DFT results

formula & space group & method & result \\
\hline
MgNiSi$_2$ & No. 63 & a learned potential & MLIP-relaxed energy of the most stable alternative polymorph from a structure search relative to the MLIP-relaxed crystal -21 meV atom⁻¹ \\
CoMoCl$_6$ & No. 5 & r²SCAN+U & cell volume per atom 25.5 Å³/atom \\
Gd$_2$NiMnO$_6$ double perovskite & - & GGA-PBE & calculated E$_g$ (direct) 0.97 eV \\
Hf$_2$Pd$_2$InSb & No. 122 & GGA-PBE & heat of formation -0.64 eV/atom \\
Li7ZnB2 & P-6 & GGA-PBE & net magnetic moment μ 0.00 μB per atom \\
YCuSn & No. 186 & GGA-PBE & mass per unit volume 6.88 g/cc; signed distance to the hull of all other phases (positive above) -72 meV atom⁻¹; cohesive energy per atom 4.25 eV/atom; Fermi-level density of states 0.15 per eV per atom \\
RbCu2Br3 & Cmcm & r2SCAN meta-GGA & cell volume per atom 28.4 Å³/atom \\
ScMgGa & No. 189 & r2SCAN meta-GGA & net magnetic moment μ 0.15 μB per atom \\
LiPdCrF$_6$ & No. 163 & GGA-PBE & calculated band gap E$_g$ 0.53 eV \\
RbSc$_2$NTe$_2$ & No. 123 & r²SCAN+rVV10 & G-modulus 33.2 GPa; E 80 GPa \\
Rb2ThF6 & P-62m & GGA-PBE & net magnetic moment μ 0.00 μB per atom \\
InHfTaO$_6$ & No. 4 & GGA-PBE & cell volume per atom 12.6 Å³/atom \\
Na2PtC2 & P-3m1 & HSE06 hybrid DFT & bulk modulus K at the HSE06 level 53 GPa; shear modulus (HSE06) 25 GPa; Young's modulus calculated with HSE06 65 GPa \\
NaLi2BiO4 & P2/c & r2SCAN meta-GGA & cell volume per atom 13.1 Å³/atom \\
TlCdI$_3$ & No. 62 & r²SCAN+rVV10 & heat of formation -0.72 eV/atom \\
Sr2Co2NiSi5 & P4mm & r2SCAN meta-GGA & mass per unit volume 4.89 g/cc; signed distance to the hull of all other phases (positive above) 150 meV atom⁻¹; cohesive energy per atom 4.48 eV/atom; Fermi-level density of states 0.41 per eV per atom \\
MnBr2 & P-1 & r²SCAN+rVV10 & bipolar splitting energy 0.00 eV \\
L21 Mn$_2$CrAl & No. 225 & BEEF-vdW & largest atomic magnetic moment 1.17 μB; saturation magnetisation μ_0M_s 0.25 T; magnitude of the spin polarisation P at the Fermi energy 92 % \\
BaTm$_2$O$_4$ & No. 227 & r²SCAN+rVV10 & mass per unit volume 7.69 g/cc \\
Rb2SrMgBi2 & Pmc21 & r²SCAN+rVV10 & G-modulus 14 GPa; E 34 GPa \\
Hf$_3$Cd & No. 160 & r2SCAN meta-GGA & heat of formation 0.00 eV/atom \\
CsPO$_2$F$_2$ & No. 74 & HSE06 hybrid DFT & calculated E$_g$ (direct) 6.87 eV; mass per unit volume 3.19 g/cc; signed distance to the hull of all other phases (positive above) 14 meV atom⁻¹ \\
Li$_4$Br$_3$Cl & No. 6 & r²SCANh & net magnetic moment μ 0.00 μB per atom \\
CsSnS$_2$ & No. 5 & HSE06 hybrid DFT & calculated band gap E$_g$ 2.66 eV \\
PbRuO(BO$_3$) & No. 62 & r2SCAN meta-GGA & largest atomic magnetic moment 0.63 μB; saturation magnetisation μ_0M_s 0.13 T; energy change from FM to the most stable non-FM ordering 2 meV per magnetic atom \\
CaTeO$_3$ & No. 76 & HSE06 hybrid DFT & calculated E$_g$ (direct) 4.82 eV \\
BaZnOTe & No. 63 & HSE06 hybrid DFT & net magnetic moment μ 0.00 μB per atom \\
MnNi$_3$CuZn & No. 5 & r2SCAN meta-GGA & heat of formation -0.10 eV/atom \\
TaReTe$_4$ & No. 7 & HSE06 hybrid DFT & calculated E$_g$ (direct) 1.18 eV \\
Nb$_4$ReOs$_3$ & No. 229 & GGA-PBE & mass per unit volume 14.44 g/cc; signed distance to the hull of all other phases (positive above) 66 meV atom⁻¹; cohesive energy per atom 7.79 eV/atom; Fermi-level density of states 0.95 per eV per atom \\
RbPbF3 & Cmcm & r²SCAN+rVV10 & cell volume per atom 19.7 Å³/atom \\
LaCu3Te3 & R-3 & r2SCAN meta-GGA & net magnetic moment μ 0.00 μB per atom \\